Simulation summary

r2SCAN predicts that Mn2Pd4InSb (R-3m) has a net magnetic moment of 1.11 μB/atom. r²SCAN+rVV10 gives alpha-CoI2 (P-3m1) a net magnetic moment of 0.00 μB/atom. r²SCAN+rVV10 predicts that AgZnGaPo3 (Cm) has a net magnetic moment of 0.00 μB/atom. r²SCAN+U predicts that SrNi4O8 (C2/m) (remark: the magnetic order is undecided) has a net magnetic moment of 0.15 μB/atom. r2SCAN gives DyNiBi (F-43m) (remark: 4f moments left out) a net magnetic moment of 0.00 μB/atom. r²SCAN+rVV10 predicts that K2Pb2O3 (I213) has a net magnetic moment of 0.00 μB/atom. r2SCAN predicts that Mg3Se2S (Cc) has a net magnetic moment of 0.00 μB/atom. r²SCAN+rVV10 gives aluminum monoselenide (P-6m2) a net magnetic moment of 0.00 μB/atom. r2SCAN gives Ir5Ge7 (I4mm) a net magnetic moment of 0.00 μB/atom. r2SCAN predicts that Y2InSe (Cmcm) has a net magnetic moment of 0.00 μB/atom. r2SCAN predicts that Bi6ZrO12 (R-3) (remark: the magnetic order is undecided) has a net magnetic moment of 0.10 μB/atom. r2SCAN predicts that bismuth tantalate (Pnna) has a net magnetic moment of 0.00 μB/atom.